DFT results

SnGeSb₄Te₈, freestanding sheet, uniaxial strain ε_yy = -0.8%, y in-plane and ⊥ shortest lattice vector by PBE+D3(BJ) (remark: doubtful) -> E_vac − E_VBM 4.82 eV
ordered WTe₁.₅S₀.₅, freestanding sheet, biaxially strained in plane by +3% by DFT (PBEsol) (remark: doubtful) -> E_vac − E_VBM 5.18 eV
GeS (germanium(II) sulfide), freestanding sheet, biaxially strained in plane by +2.4% by WC -> E_vac − E_VBM 5.06 eV
PtPI, sheet, +1% biaxial strain in its plane by DFT (PBE) (remark: doubtful) -> E_vac − E_VBM 4.46 eV
Sn₂SO, freestanding sheet, biaxially strained in plane by -2% by RPBE (remark: doubtful) -> E_vac − E_VBM 4.84 eV
Pb2SSe, sheet, on the lattice of Sn2SSe by rev-vdW-DF2 (remark: doubtful: the k-points may have missed a band edge, or a crossing of bands) -> E_vac − E_VBM 4.36 eV
Bi₂P₂SeTe₂S₃, freestanding sheet by PBE0@PBE (remark: doubtful) -> E_vac − E_VBM 6.11 eV
Sb₂Se₂Te, freestanding sheet by HSE06@PBE (remark: doubtful) -> E_vac − E_VBM 5.74 eV